[r²SCAN+rVV10] ordered Mg0.4Hg0.2Zn0.4Se (I-4m2): net moment = 0.00 μB per atom
[DFT (LDA)] Ru-Ga compound Ru3Ga (C2/m): net moment = 0.00 μB per atom
[DFT-HSE06] Ta8CuY4KCs2O28 (C2): net moment = 0.00 μB per atom
[r²SCAN+rVV10] mercury selenide (HgSe) (Pa-3): net moment = 0.00 μB per atom
[r²SCAN+U] nickel gallium oxide Ni7Ga2O10 (P-1): net moment = 0.00 μB per atom
[HSE06+D3] GaLiNaCsAs2 (Pbcm): net moment = 0.00 μB per atom
[r²SCAN+rVV10] CsAsS6 (Pmn21): net moment = 0.00 μB per atom
[r²SCAN+U] copper hafnium oxide Cu6HfO8 (Fm-3m): net moment = 0.00 μB per atom
[r²SCAN+rVV10] LaNaOTe (P4/nmm): net moment = 0.00 μB per atom
[r²SCAN+U] magnesium vanadium molybdenum oxide Mg32V7MoO40 (P4/m) (remark: the magnetic order is undecided): net moment = 0.01 μB per atom
[DFT-r2SCAN] ruthenium tantalum oxide Ru2Ta3O10 (P42/mnm) (remark: the magnetic order is undecided): net moment = 0.07 μB per atom
[DFT-r2SCAN] orthorhombic epsilon-gallium(III) oxide: net moment = 0.00 μB per atom